bare Ru(0001) slab, trihydrido(trimethylamine)aluminium adsorbed on a full inhibitor layer of butanethiol (bound by BuSH → C4H9S* + ½ H2; 5.7 per nm²), less one molecule per cell,, A = 1.57 nm² per cell
functional: r2SCAN+rVV10
shortest distance from the molecule's H to an inhibitor's H: 2.20 Å
height of the precursor's Al above the undisturbed layer's top heavy atom: 1.2 Å
net Bader charge of the adsorbed molecule: 0.02 e

a-SiO2 with an OH site density of 4.1 sites/nm², reaction O-[C6H15Si]* + Ru(EtCp)2 → O-Ru(EtCp)* + [C6H15Si]EtCp (Ru(EtCp)2 = bis(ethylcyclopentadienyl)ruthenium) at a full inhibitor layer of (tert-butyl)(dimethylamino)dimethylsilane (bound by SiMe2(tBu)(NMe2) + H* → SiC6H15* + C2H7N; 2.1 per nm²), 1.45 nm² supercell, gas pressure 10 Pa
functional: transition-state theory on r2SCAN+rVV10
remark: not checked against measurements; from a constrained structure, not a true saddle; one patch of a glass that a learned potential made; the slab has a lower form; with estimated vibrations
log10 of the prefactor of the reaction from the adsorbed state in s⁻¹ (250 °C): 11.1
log10 of the rate constant of the reaction from the adsorbed state in s⁻¹ (250 °C): -48.3

a-HfO2 with an OH site density of 6.7 sites/nm², reaction O-H* + HfCl4 → O-HfCl3* + HCl at a full inhibitor layer of isopropanol (bound by iPrOH + OH* → C3H7O* + H2O; 5.0 per nm²), A = 1.19 nm² per cell
functional: HSE06-D3(BJ)//r2SCAN+rVV10
remark: not checked against measurements; includes a rearrangement of the surface; one patch of a glass that a learned potential made; other bonds change too
reaction energy (from the separated reactants to the adsorbed products): -1.04 eV
reaction energy (from the separated reactants to the separated products): -0.69 eV

pristine TiN(100), reaction [C7H5O2]* + MoCl5 → Cl* + [C7H5O2]MoCl4* at a full inhibitor layer of benzoic acid (bound by PhCOOH → C7H5O2* + ½ H2; 5.6 per nm²), 1.78 nm² supercell, gas pressure 10 Pa
functional: transition-state theory on rev-vdW-DF2//r2SCAN+rVV10
remark: not checked against measurements; each molecule is taken to wait as the bound ion; from a constrained structure, not a true saddle; its electronic state is in doubt; the adsorbed precursor is ionized, so this holds only at about one per cell; with estimated vibrations
log10 of the rate constant of the reaction from the adsorbed state in s⁻¹ (400 °C): -61.7

bare W(110) slab, reaction [C6H6N]* + MoO2Cl2 → Cl* + [C6H6N]MoO2Cl* at a full inhibitor layer of aniline (bound by aniline → C6H6N* + ½ H2; 2.7 per nm²), A = 1.48 nm² per cell
functional: optB88-vdW//r2SCAN+rVV10
remark: not checked against measurements
reaction energy (from the separated reactants to the adsorbed products): -0.78 eV

bare Cu(111) slab, (cyclopentadienyl)tris(dimethylamido)hafnium adsorbed on a full inhibitor layer of butyltrihydroxysilane (bound by Si(nBu)(OH)3 → SiC4H11O3* + ½ H2; 5.4 per nm²), less one molecule per cell,, A = 1.48 nm² per cell
functional: r2SCAN+rVV10
remark: not checked against measurements; the reference layer relaxed to a lower form
molecular adsorption energy (negative if bound): -0.58 eV